Computed values

LaSc$_{3}$S$_{6}$ (P2$_{1}$/m, monoclinic) was studied in DFT-r2SCAN, where its average La vibrational frequency ω$_{av}$ equals 118 cm⁻¹, its average Sc vibrational frequency ω$_{av}$ equals 199 cm⁻¹ and its average S vibrational frequency ω$_{av}$ equals 235 cm⁻¹. hexagonal NbSi$_{2}$ was studied in DFT-r2SCAN, where its average Nb vibrational frequency ω$_{av}$ equals 221 cm⁻¹ and its average Si vibrational frequency ω$_{av}$ equals 298 cm⁻¹. Within DFT-r2SCAN, L21 InAg2Sm is found to have an average Sm vibrational frequency ω$_{av}$ of 105 cm⁻¹, an average Ag vibrational frequency ω$_{av}$ of 82 cm⁻¹ and an average In vibrational frequency ω$_{av}$ of 97 cm⁻¹. Within r2SCAN+rVV10, Ag3NbSe2S2 (Cmm2) is found to have an average Ag vibrational frequency ω$_{av}$ of 88 cm⁻¹, an average Nb vibrational frequency ω$_{av}$ of 217 cm⁻¹, an average Se vibrational frequency ω$_{av}$ of 154 cm⁻¹ and an average S vibrational frequency ω$_{av}$ of 264 cm⁻¹.